Simulation summary

At the G0W0@ωB97X-D3(BJ)//ωB97X-D3(BJ) level, gaseous Sn(dmae)2 (name: bis(2-dimethylaminoethoxo)tin) (remark: not checked against measurements) shows a binding energy of occupied level 20 (counted from the highest, with levels of like energy grouped) of 28.5 eV, a binding energy of occupied level 21 (counted from the highest, with levels of like energy grouped) of 29.1 eV and a binding energy of occupied level 22 (counted from the highest, with levels of like energy grouped) of 29.4 eV.
At the G0W0@ωB97X-D3(BJ)//ωB97X-D3(BJ) level, gaseous Zn(acac)2 (name: bis(acetylacetonato)zinc) (remark: not checked against measurements) shows a binding energy of occupied level 20 (counted from the highest, with levels of like energy grouped) of 16.5 eV, a binding energy of occupied level 21 (counted from the highest, with levels of like energy grouped) of 17.2 eV, a binding energy of occupied level 22 (counted from the highest, with levels of like energy grouped) of 17.9 eV, a binding energy of occupied level 23 (counted from the highest, with levels of like energy grouped) of 18.0 eV, a binding energy of occupied level 24 (counted from the highest, with levels of like energy grouped) of 19.3 eV and a binding energy of occupied level 25 (counted from the highest, with levels of like energy grouped) of 22.5 eV.